- Ca2N in R-3m: r2SCAN+rVV10 absorption of a small sphere in water (400 to 700 nm) 9.4 μm²/μm³, absorption of a small sphere in water (700 to 1350 nm) 18 μm²/μm³
- Ta<sub>5</sub>Sb in Cmmm, orthorhombic: r2SCAN absorption of a small sphere in water (400 to 700 nm) 12 μm²/μm³, absorption of a small sphere in water (700 to 1350 nm) 3.8 μm²/μm³
- Zr6ZnIn in P4/mmm: r2SCAN absorption of a small sphere in water (400 to 700 nm) 15 μm²/μm³, absorption of a small sphere in water (700 to 1350 nm) 4.0 μm²/μm³
- Au<sub>2</sub>CuY<sub>3</sub> in P-3m1, trigonal: r2SCAN absorption of a small sphere in water (400 to 700 nm) 30 μm²/μm³, absorption of a small sphere in water (700 to 1350 nm) 6.4 μm²/μm³
- PdBa<sub>2</sub>Si<sub>3</sub> in Fmmm, orthorhombic: r2SCAN absorption of a small sphere in water (400 to 700 nm) 15 μm²/μm³, absorption of a small sphere in water (700 to 1350 nm) 8.8 μm²/μm³
- TiTa2Ge2 in P4/mbm: r2SCAN absorption of a small sphere in water (400 to 700 nm) 14 μm²/μm³, absorption of a small sphere in water (700 to 1350 nm) 4.3 μm²/μm³
- Ti5NiIr4 in P4/mmm: r2SCAN absorption of a small sphere in water (400 to 700 nm) 8.6 μm²/μm³, absorption of a small sphere in water (700 to 1350 nm) 5.7 μm²/μm³
- IrSr in P6<sub>3</sub>/mmc, hexagonal: r2SCAN absorption of a small sphere in water (400 to 700 nm) 8.8 μm²/μm³, absorption of a small sphere in water (700 to 1350 nm) 6.4 μm²/μm³
- AlPtY<sub>4</sub> in F-43m, cubic: r2SCAN absorption of a small sphere in water (400 to 700 nm) 19 μm²/μm³, absorption of a small sphere in water (700 to 1350 nm) 5.7 μm²/μm³
- AlZr<sub>4</sub>As in P4/mcc, tetragonal: r2SCAN absorption of a small sphere in water (400 to 700 nm) 16 μm²/μm³, absorption of a small sphere in water (700 to 1350 nm) 4.8 μm²/μm³
- Sn<sub>4</sub>Ni<sub>4</sub>La<sub>3</sub> in Immm, orthorhombic: r2SCAN absorption of a small sphere in water (400 to 700 nm) 19 μm²/μm³, absorption of a small sphere in water (700 to 1350 nm) 7.8 μm²/μm³
- RhSc<sub>2</sub>Ge<sub>3</sub> in Cm, monoclinic: r2SCAN absorption of a small sphere in water (400 to 700 nm) 13 μm²/μm³, absorption of a small sphere in water (700 to 1350 nm) 4.6 μm²/μm³
- La3As2Se in Immm: r2SCAN+rVV10 absorption of a small sphere in water (400 to 700 nm) 9.0 μm²/μm³, absorption of a small sphere in water (700 to 1350 nm) 14 μm²/μm³
- Mg4PtCu in I422: r2SCAN absorption of a small sphere in water (400 to 700 nm) 20 μm²/μm³, absorption of a small sphere in water (700 to 1350 nm) 3.5 μm²/μm³
- Sr2NiAuIn4 in Amm2: r2SCAN absorption of a small sphere in water (400 to 700 nm) 16 μm²/μm³, absorption of a small sphere in water (700 to 1350 nm) 6.4 μm²/μm³
- Au<sub>5</sub>Ni<sub>2</sub>La<sub>4</sub> in P2/m, monoclinic: r2SCAN absorption of a small sphere in water (400 to 700 nm) 21 μm²/μm³, absorption of a small sphere in water (700 to 1350 nm) 6.6 μm²/μm³
- AuSrBa in P3m1, trigonal: r2SCAN+rVV10 absorption of a small sphere in water (400 to 700 nm) 67 μm²/μm³, absorption of a small sphere in water (700 to 1350 nm) 6.5 μm²/μm³
- Pd<sub>6</sub>Sr<sub>2</sub>As in C2/m, monoclinic: r2SCAN absorption of a small sphere in water (400 to 700 nm) 21 μm²/μm³, absorption of a small sphere in water (700 to 1350 nm) 6.8 μm²/μm³
- Ga<sub>2</sub>V<sub>2</sub>Nb in P4/mbm, tetragonal: r2SCAN absorption of a small sphere in water (400 to 700 nm) 12 μm²/μm³, absorption of a small sphere in water (700 to 1350 nm) 4.2 μm²/μm³
- Sn<sub>2</sub>PtLa in Cmcm, orthorhombic: r2SCAN absorption of a small sphere in water (400 to 700 nm) 13 μm²/μm³, absorption of a small sphere in water (700 to 1350 nm) 5.8 μm²/μm³
- GaMnV<sub>2</sub> in Immm, orthorhombic: r2SCAN absorption of a small sphere in water (400 to 700 nm) 9.4 μm²/μm³, absorption of a small sphere in water (700 to 1350 nm) 3.8 μm²/μm³
- ZnRuNiHf in Pmmm, orthorhombic: r2SCAN absorption of a small sphere in water (400 to 700 nm) 12 μm²/μm³, absorption of a small sphere in water (700 to 1350 nm) 3.5 μm²/μm³
- Ga<sub>4</sub>AuPt<sub>3</sub>Ba<sub>2</sub> in P-4m2, tetragonal: r2SCAN absorption of a small sphere in water (400 to 700 nm) 26 μm²/μm³, absorption of a small sphere in water (700 to 1350 nm) 4.9 μm²/μm³
- Mo<sub>3</sub>CsTe<sub>3</sub> in P6<sub>3</sub>/m, hexagonal: r2SCAN+rVV10 absorption of a small sphere in water (400 to 700 nm) 6.8 μm²/μm³, absorption of a small sphere in water (700 to 1350 nm) 1.5 μm²/μm³